Relaxed structures from a DFT study of an As vacancy near the interface of pseudomorphic Al0.25Ga0.75As on GaAs(001)

They can include metastable forms and reference structures, such as a clean host or a free molecule. Learned potentials proposed many of the starting structures, and made any amorphous part.

A periodic cell (Al12As95Ga84, charge +3), relaxed in r2SCAN:
191
Lattice="11.3359 0 0 0 11.3359 0 0 0 34.0223" pbc="T T T"
As 1.416 1.417 0.685
As 7.084 1.417 0.688
As 4.253 4.253 0.685
As 9.921 4.255 0.687
As 1.416 7.085 0.688
As 7.084 7.085 0.685
As 4.254 9.921 0.687
As 9.922 9.923 0.685
Ga 2.835 0.001 2.111
Ga 8.503 0.001 2.111
Ga 0 2.836 2.111
Ga 5.667 2.835 2.111
Ga 2.834 5.668 2.111
Ga 8.502 5.67 2.111
Ga 0.001 8.504 2.111
Ga 5.669 8.502 2.111
As 4.252 1.417 3.523
As 9.92 1.418 3.523
As 1.417 4.253 3.523
As 7.084 4.253 3.522
As 4.252 7.085 3.522
As 9.92 7.086 3.523
As 1.417 9.921 3.523
As 7.085 9.921 3.523
Ga 0 0.001 4.949
Ga 5.669 0.001 4.949
Ga 2.834 2.835 4.949
Ga 8.501 2.835 4.948
Ga 0 5.669 4.949
Ga 5.668 5.668 4.95
Ga 2.834 8.502 4.948
Ga 8.502 8.503 4.949
As 1.417 1.418 6.359
As 7.085 1.418 6.36
As 4.25 4.251 6.359
As 9.918 4.252 6.358
As 1.417 7.086 6.36
As 7.085 7.086 6.358
As 4.251 9.919 6.358
As 9.919 9.92 6.359
Ga 2.834 0 7.788
Ga 8.503 0.001 7.79
Ga -0.001 2.835 7.788
Ga 5.667 2.834 7.79
Ga 2.833 5.668 7.79
Ga 8.501 5.669 7.789
Ga 0 8.503 7.79
Ga 5.668 8.502 7.789
As 4.249 1.416 9.197
As 9.92 1.418 9.198
As 1.415 4.25 9.197
As 7.084 4.252 9.197
As 4.251 7.085 9.197
As 9.918 7.086 9.197
As 1.417 9.921 9.198
As 7.085 9.919 9.197
Ga 0.002 0.003 10.632
Ga 5.667 -0.001 10.629
Ga 2.83 2.831 10.631
Ga 8.501 2.835 10.629
Ga 5.667 5.668 10.631
Ga 11.334 5.668 10.629
Ga 2.834 8.502 10.629
Ga 8.501 8.502 10.631
As 1.416 1.417 12.047
As 7.084 1.417 12.033
As 4.248 4.249 12.033
As 9.917 4.253 12.036
As 1.416 7.085 12.033
As 7.084 7.085 12.039
As 4.252 9.918 12.036
As 9.921 9.921 12.034
Ga 8.504 0.002 13.465
Ga 5.664 2.831 13.465
Ga 11.33 2.839 13.476
Ga 2.83 5.665 13.465
Ga 8.501 5.668 13.472
Ga 0.001 8.505 13.465
Ga 5.667 8.502 13.472
Ga 2.838 11.331 13.476
As 4.257 1.414 14.879
As 9.909 1.421 14.879
As 7.077 4.248 14.871
As 1.413 4.258 14.879
As 4.247 7.078 14.871
As 9.92 7.092 14.872
As 1.42 9.91 14.879
As 7.091 9.921 14.872
Ga 0.006 0.007 16.296
Ga 5.684 0 16.309
Ga 2.827 2.828 16.301
Ga 8.482 2.833 16.311
Ga -0.001 5.686 16.309
Ga 5.661 5.662 16.303
Ga 2.832 8.483 16.311
Ga 8.504 8.505 16.305
As 1.414 1.415 17.709
As 7.079 1.418 17.745
As 4.243 4.244 17.708
As 9.901 4.269 17.693
As 1.417 7.08 17.745
As 7.081 7.082 17.703
As 4.268 9.902 17.693
As 9.928 9.928 17.704
Ga 11.32 2.866 19.102
Ga 8.49 5.674 19.134
Ga 5.673 8.491 19.134
Ga 2.865 11.321 19.102
Ga 8.532 -0.001 19.15
Ga 5.626 2.831 19.163
Ga 2.83 5.627 19.163
Ga 11.334 8.533 19.15
As 7.071 4.247 20.545
As 4.246 7.072 20.545
As 9.922 7.096 20.539
As 7.095 9.922 20.539
As 4.184 1.411 20.572
As 9.965 1.44 20.555
As 1.41 4.185 20.572
As 1.439 9.966 20.555
Al 5.671 0.021 21.922
Ga 8.484 2.812 21.94
Al 0.021 5.671 21.922
Ga 2.811 8.485 21.94
Al 0.271 0.272 21.989
Al 5.596 5.597 21.971
Ga 8.559 8.56 21.959
Ga 2.442 2.443 22.068
As 4.094 4.094 23.288
As 9.89 4.282 23.326
As 7.081 7.082 23.325
As 4.281 9.891 23.326
As 10.055 10.056 23.309
As 7.075 1.412 23.364
As 1.411 7.076 23.363
Ga 5.642 2.863 24.729
Ga 2.862 5.643 24.729
Ga 11.322 8.519 24.738
Ga 8.518 11.323 24.738
Ga 8.472 5.7 24.794
Ga 5.699 8.473 24.794
Ga 11.127 3.051 24.973
Ga 3.05 11.128 24.973
As 9.902 1.39 26.208
As 4.265 1.457 26.21
As 1.456 4.266 26.21
As 7.066 4.25 26.18
As 4.249 7.067 26.18
As 9.919 7.109 26.183
As 1.389 9.903 26.208
As 7.108 9.92 26.183
Al 0.013 0.014 27.642
Ga 8.479 2.856 27.629
Al 5.668 5.669 27.612
Al 11.323 5.689 27.611
Ga 2.855 8.48 27.629
Ga 8.504 8.505 27.627
Al 5.689 11.324 27.611
Ga 2.822 2.823 27.667
As 7.082 1.414 29.034
As 4.257 4.258 29.037
As 9.919 4.264 29.027
As 1.413 7.083 29.034
As 7.082 7.083 29.03
As 4.263 9.92 29.027
As 9.924 9.925 29.033
As 1.412 1.413 29.063
Ga 8.506 0.001 30.46
Ga 5.668 2.836 30.462
Ga 11.326 2.846 30.466
Ga 2.835 5.669 30.462
Ga 8.499 5.674 30.457
Ga 0 8.507 30.46
Ga 5.673 8.5 30.457
Ga 2.845 11.327 30.466
As 4.254 1.417 31.875
As 9.915 1.423 31.875
As 1.416 4.255 31.875
As 7.088 4.252 31.872
As 4.251 7.088 31.872
As 9.918 7.088 31.871
As 1.422 9.916 31.875
As 7.088 9.919 31.872
Al 0.001 0.002 33.289
Al 5.672 0 33.293
Ga 2.834 2.835 33.297
Ga 8.5 2.837 33.301
Al -0.001 5.673 33.293
Al 5.668 5.669 33.289
Ga 2.836 8.501 33.301
Ga 8.503 8.504 33.297

A periodic cell (Al12As95Ga84, net moment 1 μB), relaxed in r2SCAN:
191
Lattice="11.3359 0 0 0 11.3359 0 0 0 34.0223" pbc="T T T"
As 1.405 1.391 0.675
As 7.074 1.398 0.686
As 4.246 4.237 0.684
As 9.911 4.235 0.683
As 1.406 7.065 0.686
As 7.073 7.063 0.68
As 4.243 9.902 0.682
As 9.914 9.903 0.685
Ga 5.663 2.822 2.107
Ga 11.33 2.817 2.101
Ga 2.83 5.655 2.106
Ga 8.496 5.655 2.105
Ga 5.663 8.489 2.104
Ga 11.331 8.489 2.108
Ga 2.828 11.323 2.104
Ga 8.497 11.323 2.107
As 4.244 1.407 3.526
As 9.914 1.407 3.527
As 1.41 4.24 3.524
As 7.079 4.243 3.528
As 4.246 7.076 3.527
As 9.913 7.075 3.527
As 1.411 9.911 3.528
As 7.078 9.91 3.527
Ga 2.831 2.83 4.945
Ga 8.5 2.831 4.946
Ga 5.666 5.665 4.947
Ga 11.334 5.663 4.946
Ga 2.832 8.499 4.947
Ga 8.499 8.498 4.946
Ga 5.665 11.332 4.947
Ga 11.334 11.332 4.947
As 1.413 1.417 6.368
As 7.081 1.417 6.369
As 4.247 4.251 6.367
As 9.915 4.251 6.369
As 1.413 7.085 6.369
As 7.081 7.085 6.369
As 4.247 9.919 6.369
As 9.915 9.919 6.368
Ga 2.833 0.006 7.788
Ga 8.503 0.006 7.788
Ga 0 2.839 7.788
Ga 5.668 2.84 7.788
Ga 2.834 5.673 7.788
Ga 8.502 5.674 7.788
Ga 0 8.509 7.789
Ga 5.668 8.507 7.788
As 4.249 1.427 9.21
As 9.919 1.427 9.211
As 1.416 4.26 9.209
As 7.083 4.261 9.21
As 4.25 7.094 9.21
As 9.917 7.095 9.209
As 1.415 9.931 9.213
As 7.084 9.928 9.209
Ga 0.003 0.018 10.635
Ga 5.67 0.014 10.627
Ga 2.837 2.849 10.63
Ga 8.504 2.849 10.629
Ga 0.003 5.683 10.627
Ga 5.671 5.684 10.632
Ga 2.837 8.517 10.629
Ga 8.505 8.517 10.63
As 7.085 1.434 12.048
As 9.92 4.272 12.049
As 1.418 7.103 12.048
As 4.255 9.937 12.05
As 1.42 1.44 12.059
As 4.251 4.27 12.053
As 7.087 7.105 12.055
As 9.919 9.937 12.054
Ga 2.843 0.021 13.472
Ga 8.502 0.024 13.471
Ga 0.004 2.868 13.475
Ga 5.673 2.855 13.468
Ga 2.837 5.693 13.47
Ga 8.511 5.694 13.473
Ga 0.006 8.523 13.469
Ga 5.674 8.529 13.475
As 4.26 1.441 14.894
As 9.923 1.444 14.886
As 1.414 4.296 14.903
As 7.091 4.274 14.886
As 4.251 7.114 14.89
As 9.925 7.116 14.897
As 1.424 9.94 14.889
As 7.088 9.949 14.901
Ga 0.005 0.026 16.3
Ga 5.675 0.032 16.327
Ga 2.832 2.861 16.298
Ga 8.515 2.867 16.307
Ga 0.01 5.726 16.338
Ga 5.678 5.7 16.296
Ga 2.842 8.533 16.319
Ga 8.516 8.539 16.319
As 1.419 1.441 17.718
As 7.121 1.439 17.739
As 4.249 4.284 17.705
As 9.931 4.284 17.733
As 7.089 7.117 17.718
As 4.245 9.955 17.746
As 9.939 9.96 17.739
As 1.409 7.171 17.778
Ga 11.318 2.824 19.139
Ga 5.694 2.884 19.104
Ga 2.854 5.721 19.123
Ga 8.515 5.715 19.137
Ga 5.679 8.533 19.143
Ga 2.786 0.008 19.165
Ga 8.555 0.036 19.186
Ga 0.023 8.637 19.246
As 4.294 1.4 20.523
As 1.395 4.281 20.537
As 7.076 4.297 20.536
As 9.976 1.438 20.641
As 4.24 7.132 20.559
As 9.94 7.126 20.56
As 7.11 9.943 20.556
As 1.374 10.118 20.75
Ga 3.104 3.086 21.737
Ga 8.49 2.88 21.943
Al 5.689 5.728 21.956
Al 11.324 5.696 21.991
Ga 2.822 8.558 21.979
Ga 8.55 8.557 21.983
Al 5.698 11.333 21.994
Al 0.102 0.366 22.404
As 7.112 1.418 23.38
As 9.929 4.236 23.361
As 4.3 4.293 23.419
As 1.416 7.102 23.381
As 7.122 7.106 23.375
As 4.268 9.923 23.383
As 9.963 9.977 23.415
Ga 11.329 2.422 24.393
Ga 2.704 0.066 24.623
Ga 5.68 2.783 24.812
Ga 2.758 5.627 24.812
Ga 8.514 5.643 24.795
Ga 5.652 8.471 24.803
Ga 11.329 8.505 24.819
Ga 8.478 11.296 24.838
As 1.325 4.031 26.01
As 4.198 1.37 26.15
As 9.924 1.388 26.184
As 7.083 4.234 26.203
As 4.223 7.042 26.196
As 9.92 7.054 26.207
As 1.433 9.927 26.187
As 7.058 9.871 26.225
Al 0.007 5.538 27.51
Ga 2.798 2.806 27.557
Ga 8.51 2.809 27.608
Al 5.651 5.639 27.615
Ga 2.821 8.478 27.613
Ga 8.498 8.464 27.635
Al 5.626 11.308 27.593
Al 11.326 11.305 27.602
As 1.406 1.389 29.019
As 7.066 1.381 29.006
As 4.223 4.213 29.003
As 9.924 4.224 29.021
As 1.391 7.001 28.968
As 7.067 7.05 29.037
As 4.236 9.894 29.033
As 9.918 9.892 29.03
Ga 5.651 2.803 30.427
Ga 11.333 2.802 30.444
Ga 2.82 5.637 30.428
Ga 8.498 5.637 30.444
Ga 11.329 8.44 30.416
Ga 2.815 11.312 30.446
Ga 8.488 11.309 30.44
Ga 5.657 8.479 30.452
As 4.24 1.392 31.865
As 9.906 1.392 31.864
As 1.409 4.227 31.866
As 7.072 4.22 31.856
As 4.234 7.056 31.86
As 9.911 7.056 31.867
As 1.402 9.874 31.85
As 7.076 9.897 31.87
Ga 2.828 2.814 33.287
Ga 8.492 2.812 33.285
Al 5.66 5.645 33.274
Al 11.331 5.645 33.284
Ga 2.825 8.479 33.285
Ga 8.497 8.482 33.288
Al 5.66 11.318 33.284
Al 11.327 11.303 33.27

A periodic cell (Al12As95Ga84, charge -4, net moment 1 μB), relaxed in r2SCAN:
191
Lattice="11.3359 0 0 0 11.3359 0 0 0 34.0223" pbc="T T T"
As 1.362 1.363 0.668
As 7.04 1.374 0.672
As 4.21 4.21 0.671
As 9.874 4.208 0.671
As 1.373 7.04 0.672
As 7.038 7.038 0.668
As 4.207 9.874 0.671
As 9.879 9.88 0.673
Ga 5.638 2.805 2.091
Ga 11.302 2.8 2.088
Ga 2.805 5.638 2.091
Ga 8.47 5.638 2.089
Ga 5.637 8.47 2.089
Ga 11.307 8.472 2.091
Ga 2.799 11.303 2.088
Ga 8.472 11.308 2.091
As 4.221 1.387 3.517
As 9.89 1.388 3.523
As 1.387 4.221 3.517
As 7.056 4.224 3.522
As 4.223 7.056 3.521
As 9.89 7.056 3.519
As 1.388 9.891 3.523
As 7.056 9.891 3.519
Ga 2.824 2.825 4.938
Ga 8.492 2.826 4.941
Ga 5.658 5.658 4.941
Ga 11.326 5.658 4.938
Ga 2.825 8.493 4.941
Ga 8.493 8.494 4.939
Ga 5.658 11.327 4.938
Ga 11.326 11.326 4.942
As 1.41 1.411 6.367
As 7.077 1.41 6.366
As 4.243 4.243 6.367
As 9.911 4.245 6.367
As 1.409 7.078 6.366
As 7.078 7.078 6.366
As 4.244 9.912 6.367
As 9.911 9.912 6.368
Ga 2.847 0.014 7.79
Ga 8.517 0.015 7.791
Ga 0.013 2.848 7.79
Ga 5.682 2.848 7.789
Ga 2.847 5.682 7.789
Ga 8.514 5.682 7.79
Ga 0.015 8.517 7.791
Ga 5.681 8.515 7.79
As 4.267 1.433 9.212
As 9.936 1.434 9.216
As 1.432 4.268 9.212
As 7.099 4.267 9.214
As 4.266 7.1 9.214
As 9.934 7.102 9.212
As 1.434 9.937 9.216
As 7.101 9.935 9.212
Ga 0.037 0.038 10.647
Ga 5.701 0.032 10.641
Ga 2.866 2.867 10.638
Ga 8.534 2.869 10.643
Ga 0.031 5.702 10.641
Ga 5.699 5.7 10.645
Ga 2.868 8.535 10.643
Ga 8.535 8.536 10.64
As 7.119 1.45 12.06
As 1.458 1.459 12.067
As 4.281 4.282 12.06
As 9.952 4.289 12.062
As 1.449 7.119 12.06
As 7.119 7.121 12.062
As 4.288 9.953 12.062
As 9.954 9.955 12.057
Ga 2.89 0.049 13.497
Ga 8.552 0.048 13.493
Ga 0.048 2.891 13.498
Ga 5.707 2.874 13.493
Ga 2.873 5.708 13.493
Ga 8.549 5.719 13.497
Ga 0.047 8.553 13.493
Ga 5.718 8.55 13.498
As 4.31 1.456 14.922
As 9.974 1.465 14.9
As 1.455 4.311 14.922
As 7.129 4.293 14.896
As 4.292 7.13 14.896
As 9.965 7.144 14.91
As 1.464 9.975 14.899
As 7.143 9.966 14.91
Ga 0.064 0.065 16.349
Ga 2.867 2.868 16.346
Ga 8.557 2.888 16.333
Ga 5.71 5.711 16.327
Ga 2.886 8.558 16.332
Ga 5.752 0.051 16.367
Ga 0.051 5.755 16.369
Ga 8.571 8.572 16.363
As 4.292 4.294 17.726
As 9.96 4.312 17.737
As 7.132 7.133 17.729
As 4.311 9.961 17.737
As 1.464 1.465 17.774
As 7.199 1.456 17.773
As 1.454 7.202 17.774
As 9.994 9.996 17.772
Ga 5.715 2.859 19.146
Ga 2.856 5.716 19.146
Ga 2.889 0.005 19.206
Ga 0.003 2.889 19.206
Ga 8.546 5.732 19.176
Ga 5.731 8.547 19.176
Ga 8.672 0.105 19.282
Ga 0.103 8.676 19.285
As 4.303 1.468 20.546
As 1.467 4.302 20.546
As 7.109 4.288 20.548
As 4.286 7.111 20.548
As 9.964 7.172 20.571
As 7.171 9.964 20.57
As 10.149 1.436 20.762
As 1.438 10.152 20.765
Ga 8.551 2.861 21.943
Ga 2.861 8.552 21.945
Al 5.693 0.016 21.951
Ga 2.562 2.562 22.014
Al 5.631 5.633 21.979
Al 0.016 5.694 21.95
Ga 8.607 8.608 22.054
Al 0.77 0.767 22.757
As 4.147 4.147 23.287
As 7.088 7.09 23.344
As 10.106 10.107 23.338
As 7.11 1.422 23.37
As 9.905 4.306 23.37
As 1.421 7.111 23.37
As 4.305 9.906 23.372
Ga 11.264 2.521 24.448
Ga 2.522 11.269 24.451
Ga 5.58 2.781 24.738
Ga 2.78 5.58 24.737
Ga 8.455 5.653 24.767
Ga 5.651 8.456 24.768
Ga 11.282 8.524 24.774
Ga 8.522 11.283 24.773
As 4.084 1.298 26.035
As 1.297 4.082 26.033
As 9.864 1.405 26.218
As 7.023 4.201 26.17
As 4.199 7.023 26.17
As 9.881 7.05 26.188
As 1.404 9.866 26.218
As 7.049 9.882 26.188
Ga 2.766 2.766 27.484
Al 11.297 5.544 27.5
Al 5.544 11.297 27.501
Ga 8.425 2.774 27.595
Al 5.612 5.614 27.574
Ga 2.773 8.426 27.595
Ga 8.46 8.46 27.592
Al 11.286 11.287 27.566
As 6.972 1.349 28.988
As 1.369 1.371 28.996
As 4.178 4.18 28.975
As 9.865 4.202 29.002
As 1.347 6.973 28.988
As 7.03 7.031 29.012
As 4.2 9.866 29.003
As 9.875 9.876 29.019
Ga 5.591 2.778 30.404
Ga 11.286 2.78 30.405
Ga 2.777 5.592 30.404
Ga 8.457 5.619 30.414
Ga 11.286 8.426 30.397
Ga 5.618 8.458 30.415
Ga 2.779 11.287 30.404
Ga 8.425 11.287 30.398
As 9.856 1.365 31.838
As 7.026 4.197 31.839
As 4.196 7.026 31.839
As 1.364 9.857 31.837
As 4.191 1.363 31.86
As 1.362 4.192 31.86
As 9.87 7.032 31.859
As 7.031 9.87 31.859
Al 11.284 11.284 33.244
Ga 2.783 2.784 33.272
Ga 8.453 2.79 33.255
Al 5.621 5.622 33.253
Al 11.292 5.62 33.265
Ga 2.79 8.454 33.255
Ga 8.459 8.46 33.267
Al 5.619 11.293 33.265

A periodic cell (Al12As95Ga84, charge -4, net moment 1 μB), relaxed in r2SCAN:
191
Lattice="11.3359 0 0 0 11.3359 0 0 0 34.0223" pbc="T T T"
As 1.406 1.388 0.692
As 7.072 1.393 0.689
As 4.243 4.229 0.69
As 9.911 4.227 0.693
As 1.403 7.06 0.689
As 7.072 7.058 0.694
As 4.24 9.899 0.694
As 9.909 9.896 0.691
Ga 5.659 2.815 2.103
Ga 11.327 2.812 2.104
Ga 2.824 5.649 2.102
Ga 8.493 5.647 2.105
Ga 5.657 8.482 2.104
Ga 11.326 8.482 2.103
Ga 2.823 11.317 2.108
Ga 8.491 11.316 2.102
As 4.236 1.402 3.533
As 9.902 1.4 3.532
As 1.401 4.236 3.531
As 7.068 4.236 3.533
As 4.235 7.069 3.532
As 9.903 7.069 3.533
As 1.399 9.903 3.534
As 7.068 9.904 3.532
Ga 2.824 2.829 4.946
Ga 8.492 2.828 4.945
Ga 5.657 5.662 4.946
Ga 11.326 5.661 4.946
Ga 2.824 8.496 4.946
Ga 8.492 8.496 4.946
Ga 5.657 11.33 4.947
Ga 11.325 11.329 4.947
As 1.4 1.416 6.37
As 7.069 1.416 6.37
As 9.902 4.25 6.371
As 4.235 4.25 6.371
As 1.4 7.084 6.37
As 7.068 7.084 6.37
As 4.234 9.918 6.372
As 9.902 9.917 6.372
Ga 2.827 0.012 7.789
Ga 8.494 0.012 7.788
Ga 5.662 2.845 7.788
Ga 11.329 2.846 7.788
Ga 2.827 5.681 7.787
Ga 8.495 5.68 7.788
Ga 5.661 8.514 7.788
Ga 11.329 8.513 7.788
As 4.239 1.434 9.21
As 9.904 1.434 9.209
As 1.404 4.269 9.209
As 7.072 4.267 9.21
As 4.237 7.102 9.21
As 9.906 7.102 9.21
As 1.403 9.935 9.21
As 7.071 9.936 9.21
Ga 5.663 0.029 10.633
Ga 11.328 0.027 10.63
Ga 2.83 2.864 10.629
Ga 8.496 2.862 10.632
Ga 5.662 5.696 10.631
Ga 11.331 5.697 10.632
Ga 2.829 8.53 10.633
Ga 8.497 8.531 10.631
As 1.403 1.452 12.043
As 9.908 4.284 12.05
As 7.073 7.118 12.047
As 7.074 1.449 12.053
As 4.24 4.284 12.052
As 1.406 7.117 12.053
As 4.239 9.952 12.05
As 9.907 9.951 12.052
Ga 2.821 0.045 13.469
Ga 8.495 0.04 13.48
Ga 5.66 2.874 13.478
Ga 11.329 2.874 13.474
Ga 2.827 5.708 13.48
Ga 8.493 5.709 13.473
Ga 5.661 8.541 13.474
Ga 11.329 8.543 13.478
As 4.228 1.463 14.883
As 9.91 1.462 14.889
As 1.403 4.291 14.889
As 7.074 4.296 14.888
As 4.239 7.132 14.89
As 9.904 7.127 14.887
As 1.402 9.971 14.885
As 7.069 9.961 14.89
Ga 5.64 0.045 16.312
Ga 11.325 0.052 16.327
Ga 2.817 2.879 16.329
Ga 8.492 2.882 16.322
Ga 5.654 5.712 16.32
Ga 11.32 5.712 16.319
Ga 8.49 8.548 16.322
Ga 2.821 8.56 16.316
As 1.404 1.46 17.743
As 7.045 1.468 17.705
As 4.229 4.305 17.728
As 9.909 4.294 17.732
As 1.395 7.148 17.709
As 7.066 7.131 17.728
As 4.227 9.974 17.739
As 9.898 9.972 17.726
Ga 8.454 0.055 19.138
Ga 2.799 5.732 19.148
Ga 2.817 0.053 19.203
Ga 5.634 2.871 19.165
Ga 11.327 2.881 19.187
Ga 8.483 5.712 19.163
Ga 5.645 8.55 19.165
Ga 11.322 8.559 19.164
As 9.838 1.471 20.533
As 4.211 1.498 20.607
As 1.404 4.336 20.556
As 7.055 4.292 20.555
As 4.215 7.144 20.571
As 9.895 7.141 20.557
As 1.371 9.979 20.6
As 7.055 9.967 20.572
Al 5.636 0.052 22.009
Al 11.208 0.066 22.006
Ga 8.521 2.946 22.031
Al 5.65 5.714 21.982
Al 11.245 5.664 22.005
Ga 2.797 8.549 22.034
Ga 8.464 8.524 22.007
Ga 2.751 2.922 22.086
Ga 1.44 1.355 23.345
As 7.105 1.431 23.396
As 4.275 4.318 23.406
As 1.403 7.063 23.396
As 7.085 7.075 23.401
As 9.873 9.915 23.406
As 4.217 9.977 23.443
As 10.082 4.114 23.461
Ga 8.594 5.584 24.717
Ga 5.671 2.841 24.802
Ga 0.009 8.508 24.803
Ga 5.658 8.506 24.806
Ga 2.764 0.102 24.905
Ga 8.56 0.06 24.889
Ga 2.773 5.606 24.889
As 1.301 4.036 26.035
As 10.113 1.519 26.055
As 7.138 4.23 26.208
As 9.945 7.04 26.204
As 4.253 7.067 26.221
As 7.096 9.907 26.219
As 4.3 1.428 26.288
As 1.423 9.886 26.277
Ga 8.605 2.73 27.528
Al 0.089 5.549 27.514
Al 11.27 0.018 27.569
Ga 2.795 2.897 27.569
Al 5.691 5.636 27.599
Ga 2.83 8.455 27.649
Ga 8.523 8.466 27.603
Al 5.701 11.321 27.647
As 1.418 1.393 29.011
As 7.131 1.401 29.043
As 4.268 4.231 29.042
As 9.941 4.223 29
As 1.406 7.01 29.035
As 7.092 7.056 29.038
As 9.931 9.892 29.043
As 4.255 9.9 29.052
Ga 0.007 2.806 30.416
Ga 5.685 2.805 30.43
Ga 2.844 5.634 30.446
Ga 8.523 5.624 30.418
Ga 0.003 8.455 30.429
Ga 5.672 8.476 30.446
Ga 2.819 11.325 30.432
Ga 8.514 11.303 30.449
As 4.251 1.393 31.872
As 9.928 1.393 31.879
As 1.415 4.218 31.878
As 7.091 4.227 31.874
As 9.916 7.049 31.876
As 4.25 7.06 31.884
As 1.411 9.889 31.87
As 7.083 9.893 31.886
Ga 2.83 2.804 33.281
Ga 8.501 2.806 33.28
Al 5.668 5.639 33.28
Al 11.333 5.635 33.28
Ga 2.827 8.48 33.282
Ga 8.498 8.469 33.283
Al 5.658 11.31 33.282
Al 11.333 11.306 33.28

A periodic cell (Al12As95Ga84, charge -3), relaxed in r2SCAN:
191
Lattice="11.3359 0 0 0 11.3359 0 0 0 34.0223" pbc="T T T"
As 1.424 1.407 0.698
As 7.09 1.411 0.695
As 4.26 4.248 0.694
As 9.929 4.246 0.698
As 1.421 7.079 0.695
As 7.09 7.077 0.699
As 4.258 9.918 0.699
As 9.927 9.914 0.695
Ga 0.006 2.828 2.106
Ga 5.673 2.831 2.105
Ga 2.839 5.665 2.104
Ga 8.508 5.662 2.107
Ga 0.004 8.498 2.106
Ga 5.672 8.498 2.106
Ga 2.838 11.332 2.11
Ga 8.506 11.331 2.104
As 4.251 1.419 3.536
As 9.919 1.416 3.535
As 1.417 4.252 3.535
As 7.085 4.252 3.536
As 4.25 7.086 3.535
As 9.919 7.085 3.535
As 1.416 9.92 3.537
As 7.084 9.92 3.535
Ga 5.666 0.003 4.949
Ga 11.333 0.002 4.949
Ga 2.832 2.837 4.949
Ga 8.5 2.835 4.948
Ga 5.666 5.67 4.949
Ga 11.334 5.67 4.948
Ga 2.831 8.504 4.949
Ga 8.499 8.504 4.948
As 1.409 1.425 6.372
As 7.077 1.424 6.371
As 4.244 4.259 6.372
As 9.912 4.258 6.371
As 1.409 7.092 6.371
As 7.077 7.093 6.372
As 4.243 9.927 6.372
As 9.911 9.926 6.372
Ga 2.824 0.009 7.792
Ga 8.492 0.009 7.79
Ga 5.659 2.843 7.79
Ga 11.326 2.843 7.791
Ga 2.824 5.678 7.79
Ga 8.493 5.676 7.791
Ga 5.658 8.511 7.791
Ga 11.326 8.51 7.79
As 4.237 1.431 9.208
As 9.902 1.431 9.207
As 1.402 4.266 9.208
As 7.07 4.264 9.208
As 4.236 7.099 9.208
As 9.905 7.099 9.208
As 1.402 9.932 9.208
As 7.07 9.933 9.209
Ga 5.652 0.016 10.635
Ga 11.317 0.015 10.631
Ga 8.485 2.849 10.634
Ga 2.818 2.851 10.632
Ga 5.651 5.683 10.633
Ga 11.32 5.684 10.634
Ga 2.817 8.517 10.634
Ga 8.486 8.518 10.633
As 1.393 1.44 12.037
As 7.064 1.437 12.048
As 4.229 4.272 12.046
As 9.897 4.272 12.044
As 1.396 7.105 12.048
As 7.063 7.105 12.043
As 4.228 9.94 12.045
As 9.896 9.939 12.046
Ga 2.805 0.026 13.469
Ga 8.479 0.022 13.481
Ga 5.644 2.856 13.479
Ga 11.313 2.856 13.474
Ga 2.811 5.689 13.48
Ga 8.477 5.69 13.474
Ga 5.645 8.523 13.475
Ga 11.312 8.525 13.479
As 4.212 1.446 14.878
As 9.894 1.445 14.883
As 1.387 4.274 14.883
As 7.059 4.279 14.883
As 4.224 7.115 14.884
As 9.889 7.11 14.882
As 7.053 9.944 14.884
As 1.387 9.954 14.88
Ga 5.624 0.027 16.311
Ga 11.309 0.033 16.326
Ga 2.8 2.861 16.328
Ga 8.475 2.863 16.321
Ga 5.637 5.694 16.32
Ga 11.304 5.694 16.318
Ga 2.804 8.541 16.316
Ga 8.473 8.53 16.321
As 1.389 1.443 17.737
As 7.031 1.451 17.7
As 4.214 4.287 17.722
As 9.894 4.277 17.727
As 1.38 7.13 17.703
As 7.051 7.115 17.722
As 4.213 9.957 17.733
As 9.883 9.955 17.72
Ga 8.442 0.04 19.137
Ga 2.787 5.717 19.146
Ga 2.805 0.039 19.202
Ga 5.621 2.857 19.164
Ga 11.314 2.866 19.186
Ga 8.47 5.697 19.162
Ga 5.632 8.535 19.165
Ga 11.31 8.543 19.161
As 9.826 1.459 20.529
As 4.199 1.486 20.602
As 1.392 4.322 20.552
As 7.043 4.279 20.551
As 4.203 7.131 20.567
As 9.884 7.128 20.552
As 1.359 9.964 20.593
As 7.045 9.955 20.567
Al 5.629 0.045 22.006
Al 11.203 0.056 22
Ga 8.513 2.938 22.03
Al 5.643 5.707 21.98
Al 11.238 5.655 22.004
Ga 2.79 8.542 22.033
Ga 8.458 8.516 22.006
Ga 2.744 2.915 22.085
Ga 1.432 1.347 23.342
As 7.099 1.425 23.394
As 4.268 4.314 23.405
As 1.398 7.057 23.394
As 7.079 7.069 23.399
As 9.868 9.911 23.403
As 4.211 9.973 23.44
As 10.076 4.105 23.458
Ga 8.594 5.583 24.716
Ga 5.671 2.841 24.801
Ga 0.009 8.508 24.801
Ga 5.659 8.507 24.804
Ga 2.764 0.103 24.905
Ga 8.561 0.062 24.887
Ga 2.773 5.608 24.889
As 1.303 4.043 26.043
As 10.116 1.525 26.052
As 7.139 4.232 26.207
As 9.945 7.043 26.204
As 4.255 7.071 26.221
As 7.099 9.911 26.218
As 4.3 1.431 26.289
As 1.425 9.888 26.276
Ga 8.612 2.739 27.526
Al 0.096 5.562 27.517
Al 11.277 0.027 27.567
Ga 2.802 2.905 27.572
Al 5.698 5.644 27.599
Ga 2.837 8.464 27.648
Ga 8.53 8.475 27.602
Al 5.709 11.33 27.646
As 1.426 1.403 29.014
As 7.14 1.411 29.044
As 4.277 4.242 29.046
As 9.949 4.234 29.003
As 1.415 7.022 29.04
As 7.101 7.066 29.041
As 9.94 9.903 29.044
As 4.265 9.911 29.054
Ga 2.832 0.003 30.433
Ga 0.018 2.819 30.416
Ga 5.698 2.819 30.43
Ga 2.856 5.648 30.447
Ga 8.534 5.638 30.419
Ga 0.015 8.471 30.429
Ga 5.683 8.489 30.445
Ga 8.525 11.317 30.448
As 4.265 1.408 31.876
As 9.941 1.408 31.883
As 1.428 4.233 31.882
As 7.105 4.242 31.878
As 4.264 7.076 31.889
As 9.93 7.065 31.88
As 1.425 9.904 31.875
As 7.097 9.908 31.889
Ga 2.846 2.822 33.282
Ga 8.517 2.823 33.28
Al 0.013 5.654 33.281
Al 5.684 5.657 33.282
Ga 2.843 8.498 33.283
Ga 8.514 8.486 33.283
Al 0.014 11.324 33.282
Al 5.675 11.328 33.283
